DFT results

AM05 gives the CuNiLaSi2(100) surface (I-4m2) (t_film = 4.1 Å) (remark: doubtful: it includes the strain energy of another functional's geometry) a surface energy of 1.7 J/m^2.

TM predicts that the NbZr2CN2(110) surface (I4/mmm) (t_film = 9.0 Å) has a work function of 2.6 eV.

DFT (PBEsol) gives the WSTe(001) surface (F-43m) (t_film = 10.2 Å) a surface energy of 0.6 J/m^2.

DFT (PBEsol) gives distrontium divanadate (P-1) a theoretical widest DOS gap near the Fermi level EF of 2.870 eV and a theoretical HOMO-LUMO energy gap ΔEHL of 2.870 eV.